* transition state for the gas-phase protolysis reaction Ga(C2H5)2F + HF → Ga(C2H5)F2 + C2H6, on the singlet potential energy surface: ωB97X-D3(BJ) forming H–C bond length 1.47 Å, H–C Mayer bond order (forming bond) 0.36
* transition state for the gas-phase protolysis reaction AlH(CH3O)(CH3) + CH3OH → AlH(CH3O)2 + CH4, on the singlet potential energy surface: ωB97X-D3(BJ) forming H–C bond length 1.47 Å, H–C Mayer bond order (forming bond) 0.39
* transition state for the gas-phase protolysis reaction Si(CH3)3(OH) + H2O → Si(CH3)2(OH)2 + CH4, on the singlet potential energy surface: ωB97X-D3(BJ) forming H–C bond length 1.37 Å, H–C Mayer bond order (forming bond) 0.43
* transition state of the gas-phase protolysis Ni(CH2CHCH2)Cp + CH3CH(CH3)OH → Ni(CH3CH(CH3)O)Cp + CH3CHCH2, on the singlet potential energy surface: ωB97X-D3(BJ) (remark: spin-contaminated) forming H–C bond length 1.36 Å, H–C Mayer bond order (forming bond) 0.55
* transition state of the gas-phase protolysis MoCp2Cl2 + HI → MoCpCl2I + CpH, on the triplet potential energy surface, elementary step 1 of 2: ωB97X-D3(BJ) r_H–C (bond formed during the reaction) 1.38 Å, Mayer bond order for the hydrogen–carbon bond established in the course of the reaction 0.41